Calculated properties

orthorhombic intermetallic Fe$_3$Co$_2$Ni [Cmmm, no. 65], biaxial ε$_∥$ = +1.5%, (010) plane; DFT-PBE (remark: doubtful); energy relative to the unstrained structure: 4.371 meV/atom
orthorhombic SnSiO$_4$ [F222, no. 22], biaxial ε$_∥$ = -2%, (001) plane; MACE-MPA-0 (machine-learned potential); energy relative to the unstrained structure: 3.042 meV/atom; ⟨σ$_∥$⟩ (tension positive): -1.370 GPa
orthorhombic intermetallic CaYAl$_8$ [Cmmm, no. 65], +2.4% axial strain along [010] at fixed cross-section; PET-OMAD-S (machine-learned potential); energy relative to the unstrained structure: 3.818 meV/atom; σ (uniaxial, tension positive): 2.460 GPa
orthorhombic TiHf$_2$O$_6$ (titanium hafnium oxide) [C222, no. 21], shear strain of +1.2% between the [100] and [010] directions; DFT-PBE; energy relative to the unstrained structure: 0.152 meV/atom; shearing stress (τ): 0.178 GPa
WMoS$_4$ (tungsten molybdenum sulfide), 2D sheet, +1.5% in-plane biaxial strain; PET-MAD-S 1.6 (machine-learned potential); energy relative to the unstrained structure: 7.668 meV/atom; mean in-plane stress (σ$_{xx}$ + σ$_{yy}$)/2 (negative in compression): 2.687 N/m
cubic AlCNi$_3$ [Pm$\bar{3}$m, no. 221], under uniaxial strain of +4.5% in the [110] direction; PET-OMAD-S (machine-learned potential); energy relative to the unstrained structure: 10.10 meV/atom; σ (uniaxial, tension positive): 6.726 GPa
orthorhombic WFeCo$_2$P$_2$ (tungsten iron cobalt phosphide) [Pmc2$_1$, no. 26], -4.5% (001) biaxial strain, out-of-plane dimension fixed; MACE-MPA-0 (machine-learned potential); energy relative to the unstrained structure: 93.13 meV/atom; ⟨σ$_∥$⟩ (tension positive): -34.78 GPa
monoclinic SiGe [Cm, no. 8], shear strain of +0.75% between the [001] and [010] directions; DFT-PBEsol; energy relative to the unstrained structure: 0.165 meV/atom; shearing stress (τ): 0.318 GPa